Task: estimate the r2SCAN result for Ga4Al2As5Sb (P3m1, #156).
Answer: mean electron mass 0.15 electron masses

Task: estimate the SCAN result for BeZn3Te4 (R3m).
Answer: calculated band gap 1.91 eV

Q: What does HSE06 give for MgCdPt2In2 (P-4m2, #115) (-2% biaxial strain parallel to (001))?
A: The volume is 21.4 Å³ per atom.

Task: estimate the HSE06 result for YNiB2 (Amm2, #38) (uniaxial [100] strain of +0.75%).
Answer: density of states within about 0.2 eV of the Fermi level 0.345 states/eV per atom, mean Fermi velocity 4.029 10⁵ m/s, energy relative to the unstrained cell 0.463 meV/atom and uniaxial stress, positive in tension 1.346 GPa

Q: What does SevenNet-l3i5 (machine-learned potential) give for AgBS2 (I-42d, #122)?
A: The volume is 16.4 Å³ per atom.

Task: estimate the LDA result for NaLiCdO2 (P3m1, #156) (+3% biaxial strain parallel to (11-20)) (remark: doubtful).
Answer: mean electronic relative permittivity 4.783 and long-wavelength refractive index (mean over directions) 2.187

Task: estimate the vdW-DF3-opt1 result for Zr2MoAg (P4/mmm).
Answer: density of states within about 0.2 eV of the Fermi level 0.871 states/eV per atom and mean Fermi velocity 3.719 10⁵ m/s

Task: estimate the HSE06 result for Sn2PbSi (P-6m2, #187) (uniaxial [0001] strain of -1%).
Answer: calculated band gap 0.00 eV

Q: What does HISS give for AgAl7 (P-1)?
A: The density of states within about 0.2 eV of the Fermi level is 0.323 states/eV per atom.

Task: estimate the r2SCAN result for Cu2MnSiS3Te (Cm, #8) (remark: not the ground state; doubtful).
Answer: hole mass (harmonic mean over directions) 0.811 m_e

Q: What does PBEsol give for Zr2AlIn (I4/mmm) (on the lattice of Zr2ZnIn)?
A: The resistivity from phonons at 300 K (in the basal plane) is 15.30 μΩ cm, the resistivity from phonons at 300 K (along c) is 42.84 μΩ cm, the electron-phonon coupling constant λ is 0.372 and the electrons' mean free path at 300 K is 6.920 nm.

Q: What does PBEsol+DMFT give for MoZn2Ga (P4/mmm, #123)?
A: The largest lasting moment of a d shell in the paramagnet is 0.377 μB, the largest instantaneous moment of a d shell is 1.747 μB and the mass enhancement of the quasiparticles is 1.305.

Q: What does HSE12 give for HgIn2TeSe3 (Cm, #8)?
A: The calculated band gap is 1.48 eV.

Task: estimate the PBEsol result for Mg3Al2Se6 (R3).
Answer: energy of formation -1.01 eV per atom

Task: estimate the r2SCANh result for corundum-type In2S3 ((11-20)-plane biaxial strain: -3%, cell clamped out of plane).
Answer: calculated smallest direct gap 2.341 eV
In experiments on unstrained In2S3 (β, I41/amd), the smallest direct gap is 2.03 eV (300 K, optical).

Task: estimate the SevenNet-0 (machine-learned potential) result for HfPtNiCu (Pmmm).
Answer: volume 14.8 Å³ per atom